{"formula": "bond scission of adsorbed CH3OH that gives CH2OH* and H* on rhodium (100)", "xc": "r²SCAN+rVV10//rev-vdW-DF2", "remark": "the same calculation in rev-vdW-DF2 missed its lab check", "forward activation barrier from the adsorbed reactant [eV]": 0.43, "transition-state level on the energy profile, with the gas-phase reactant as zero [eV]": -0.39}
{"formula": "the reaction Si(CH3)(OC(CH3)(CHC(CH3)(O)))* → acac* + SiCH3* on Pt(111)", "case": "acac: acetylacetonate", "xc": "rev-vdW-DF2", "remark": "this method missed its lab check", "forward activation barrier from the adsorbed reactant [eV]": 0.96}